With r²SCAN, we obtain for an N dangling-bond site backed by two Si with H added, close to the Si$_3$N$_4$/polar-Al$_{0.25}$Ga$_{0.75}$N interfaces (1.8 Å into the amorphous Si3N4 from interface 2, the N face, (000-1), of Al0.25Ga0.75N against Si3N4) (remark: one site in one model; a lower structure may be missing; not checked against measurements) a binding energy (positive if bound) relative to interstitial H 5.7 Å into the amorphous Si3N4 (Fermi level at the VBM of Al0.25Ga0.75N) of 0.63 eV and a binding energy (positive if bound) relative to interstitial H 5.7 Å into the amorphous Si3N4 (Fermi level at mid-gap of Al0.25Ga0.75N) of 1.77 eV.